{"compound": "Zr2ON2", "space_group": "P1", "method": "r2SCAN meta-GGA", "C24 [GPa]": 0.6, "C25 [GPa]": 0.0, "C26 [GPa]": -6.2, "C34 [GPa]": -0.5, "C35 [GPa]": 1.0, "C36 [GPa]": 6.2}
{"compound": "Bi2MgRuO6", "space_group": "P21/c", "method": "r2SCAN meta-GGA", "C11 [GPa]": 232, "C12 [GPa]": 78.2, "C13 [GPa]": 61.3, "C22 [GPa]": 176, "C23 [GPa]": 73.0, "C33 [GPa]": 186}
{"compound": "BaZr(BO3)2", "space_group": "R-3", "method": "r2SCAN meta-GGA", "C11 [GPa]": 242, "C12 [GPa]": 74.6, "C13 [GPa]": 68.4, "C33 [GPa]": 87.7, "C44 [GPa]": 24.3, "C14 [GPa]": 11.3}
{"compound": "CuN4H12I4", "space_group": "C2/m", "method": "r²SCAN+rVV10", "C11 [GPa]": 20.3, "C12 [GPa]": 13.6, "C13 [GPa]": 10.6, "C22 [GPa]": 25.2, "C23 [GPa]": 1.4, "C33 [GPa]": 44.2}
{"compound": "Y6SbTe3Se2", "space_group": "C2/m", "method": "r²SCAN+rVV10", "C46 [GPa]": 27.2}
{"compound": "SrV4O10", "space_group": "P-1", "method": "r²SCAN+U", "C44 [GPa]": 44.5, "C55 [GPa]": 33.9, "C66 [GPa]": 56.5, "C14 [GPa]": -1.2, "C15 [GPa]": -9.6, "C16 [GPa]": 1.2}
{"compound": "Sr3Sc2(SeO3)6", "space_group": "R-3c", "method": "r2SCAN meta-GGA", "C11 [GPa]": 96.9, "C12 [GPa]": 36.5, "C13 [GPa]": 34.9, "C33 [GPa]": 49.4, "C44 [GPa]": 31.8, "C14 [GPa]": 8.6}
{"compound": "LaZnC", "space_group": "C2/m", "method": "r2SCAN meta-GGA", "C11 [GPa]": 108, "C12 [GPa]": 70.2, "C13 [GPa]": 53.3, "C22 [GPa]": 94.4, "C23 [GPa]": 44.4, "C33 [GPa]": 71.7}
{"compound": "Y6SiTe3S2", "space_group": "C2/m", "method": "r²SCAN+rVV10", "C44 [GPa]": 62.8, "C55 [GPa]": 63.0, "C66 [GPa]": 49.0, "C15 [GPa]": -23.4, "C25 [GPa]": 22.9, "C35 [GPa]": -0.1}
{"compound": "Sr5Sb3O", "space_group": "I4/mcm", "method": "r²SCAN+rVV10", "C11 [GPa]": 72.5, "C12 [GPa]": 14.3, "C13 [GPa]": 25.4, "C33 [GPa]": 65.4, "C44 [GPa]": 34.0, "C66 [GPa]": 27.3}
{"compound": "GdMnGe2O7", "space_group": "Cmme", "method": "r²SCAN+U", "C44 [GPa]": 98.9, "C55 [GPa]": 73.3, "C66 [GPa]": 64.4}
{"compound": "SrGa2Ge2O8", "space_group": "P21/c", "method": "r2SCAN meta-GGA", "C44 [GPa]": 42.3, "C55 [GPa]": 23.7, "C66 [GPa]": 34.3, "C15 [GPa]": -2.3, "C25 [GPa]": -1.6, "C35 [GPa]": 1.4}
{"compound": "Co2P2O7", "space_group": "P21/c", "method": "r²SCAN+U", "C11 [GPa]": 185, "C12 [GPa]": 103, "C13 [GPa]": 87.1, "C22 [GPa]": 208, "C23 [GPa]": 105, "C33 [GPa]": 139}
{"compound": "KAgHfS3", "space_group": "P21/m", "method": "r2SCAN meta-GGA", "C11 [GPa]": 34.1, "C12 [GPa]": 20.6, "C13 [GPa]": 30.5, "C22 [GPa]": 98.6, "C23 [GPa]": 27.3, "C33 [GPa]": 73.5}
{"compound": "BaCu2SnSe4", "space_group": "Ama2", "method": "r²SCAN+rVV10", "C11 [GPa]": 85.5, "C12 [GPa]": 28.2, "C13 [GPa]": 35.5, "C22 [GPa]": 62.9, "C23 [GPa]": 20.7, "C33 [GPa]": 86.3}
{"compound": "LaZrSbO6", "space_group": "P-31c", "method": "r2SCAN meta-GGA", "C11 [GPa]": 257, "C12 [GPa]": 129, "C13 [GPa]": 94.4, "C33 [GPa]": 149, "C44 [GPa]": 58.1, "C15 [GPa]": 19.4}